amorphous In-Ga oxide (In:Ga = 3:1), O atom (bonded to 2 In and 1 Ga at 1.83 to 2.15 Å), defect-free, quenched sample 8 by r2SCAN with semicore states (remark: such values missed their lab check; a learned potential made the glass) → ¹⁷O QCC (C_Q) 5.96 MHz
NbF$_5$(ads) → NbF$_4$(ads) + F(ads) on Si-terminated NbSi$_2$(10-12), CH$_3$-precovered at 6.5 nm⁻², 1.53 nm² cell by optB88-vdW//rev-vdW-DF2 (remark: the same calculation in rev-vdW-DF2 missed its lab check on clean surfaces' barriers; the surface itself rearranges; an adsorbed state may be short-lived; the layer rearranges into a higher form than its reference, and a lower one may exist; may include a further rebuilding of the surface; only an estimate, as no saddle converged) → activation energy from the adsorbed reactant 0.98 eV
α-Al$_2$O$_3$, Zn$_{\mathrm{Al}}$–C$_{\mathrm{O}}$ pair, charge 0, spin 1/2, about C1 symmetry, nucleus: Al with 5 O at 1.87 to 1.98 Å and 1 C at 1.94 Å, 1.94 Å from the atom with the most spin by HSE (remark: this charge is never the stable one) → ²⁷Al C$_Q$ -12.3 MHz, η$_Q$ 0.24, spin density integrated over the atom's Voronoi cell 0.000 electrons, net s-electron spin within the atom's projector augmented-wave sphere -0.004 electrons, spin-up minus spin-down p occupation in the atom's PAW sphere -0.005 electrons, N$_d$↑ − N$_d$↓ in the atom's PAW sphere 0.002 electrons
GaAs, Ir$_{\mathrm{Ga}}$, net spin 2 μB at charge 0 and 3 μB at charge -1 by DD-r2SCAN + one-dimensional multiphonon theory with HSE06 coupling (remark: the spin is unsure; the carrier changes its orbital on the way; other routes probably dominate; such values missed their lab check badly, and real capture can be far faster) → direct multiphonon electron capture cross-section at 300 K, charge state 0 3.6e-19 cm²
non-crystalline In-Zn oxide of metal composition In:Zn = 2:1, O atom (bonded to 4 In; 3.50 Å from the defect) at interstitial H (charge -1; as a hydroxyl; nearest metals In at 2.4 Å, In at 2.5 Å, Zn at 2.6 Å, In at 2.7 Å and In at 2.8 Å) by LAK on r2SCAN geometries (remark: such values missed their lab check; a learned potential made the glass; it may ionize in a larger cell; metals trap two of the electrons, and in HSE06 such forms are almost never as stable as charge +1; includes a lasting rearrangement of the glass) → ¹⁷O QCC (C_Q) 2.91 MHz
substitutional In on the Ta site in amorphous TaC, mean over sites by PBEsol on r2SCAN geometries (remark: not checked against measurements; a learned potential made the glass; some hops differ from the host atom's; only 1 site gave a value; sites were chosen for an easy hop of the host's atom) → vacancy-mechanism activation energy referenced to Ta self-diffusion, ΔE$_m$ − E$_b$ with E$_b$ positive for attraction -0.54 eV
AlN(10-10), with one NH2 on each top Al and one H on each top N, band of the rock of NH2 bonded to Hf (2 modes per cell) at the reacting site after the step N-H* + N-Hf(NH2)3* → (N)2Hf(NH2)2* + NH3 (earlier: HfCl4 binds at N-H and loses Cl as HCl, then NH3 replaces the grafted group's Cl with NH2, releasing HCl (three times)), 0.9 nm² cell by GGA-PBEsol (remark: not checked against measurements; the product may have lower forms; less sure, as it couples to atoms that were held; rough, from few k-points) → infrared intensity per cell, sum of the two in-plane polarizations 410 km/mol
Al$_4$Sb$_3$As in #215, W$_{\mathrm{Al}}$, an ordered alloy by r2SCAN+rVV10 with HSE06 band edges (remark: spin-orbit coupling matters here, and is left out; less sure for a partly filled d or f shell) → (+/0) thermodynamic transition level above the valence band edge 0.80 eV, (+/0) thermodynamic transition level below the conduction band edge 0.63 eV
the reaction CH3NCH2* → CH3NCH* + H* on Al-terminated Ni2Al3(10-11) by optB88-vdW//rev-vdW-DF2 (remark: not checked against measurements) → ΔE$_{rxn}$ (species adsorbed separately) -0.17 eV
solid Dy(C5Me5)2(C5HMe4) (C5HMe4 has SMILES Cc1c(C)c(C)[cH-]c1C), molecular crystal, space group P-1, 4 formula units per primitive cell by r2SCAN-D4//rev-vdW-DF2 (remark: the same calculation in rev-vdW-DF2 missed its lab check on differences between like compounds) → vibrationless sublimation energy Δ$_{sub}$E at 0 K 139.5 kJ mol⁻¹, ΔH$_{subl}$ at 298 K (est., static energy less 2RT) 134.6 kJ mol⁻¹, D4 dispersion correction to the static sublimation energy 96.3 kJ mol⁻¹
bare Mo(110), surface Mo atom (bonded to 10 Mo, and to S of the adsorbate; level with the adsorbate-free surface's top heavy atom) beside reacted SF4 (split into S (on Mo) and 4 × F (on Mo)), coverage 0.89 per nm² by r2SCAN on r2SCAN+rVV10 geometries (remark: other products may be lower) → Bader charge on Mo in the ground state 0.22 e, Bader charge of Mo with the core hole (hole charge included) -0.24 e
rutile TiO$_2$, Ir$_{\mathrm{Ti}}$, charge +3, spin 1, about D2h symmetry, nucleus: Ti with 6 O at 1.91 to 2.09 Å, 3.65 Å from the atom with the most spin, mean of 4 alike by HSE (remark: the ground state is unsure) → spin density integrated over the atom's Voronoi cell -0.002 electrons, N$_d$↑ − N$_d$↓ in the atom's PAW sphere -0.003 electrons